First-principles data

According to DFT-PBE, AuCu<sub>3</sub>Sn<sub>4</sub> (P-3m1) (remark: doubtful: the cell and its end members may not have kept one structure) has a mixing enthalpy with respect to P63/mmc SnCu and P63/mmc SnAu of -6.922 meV per atom.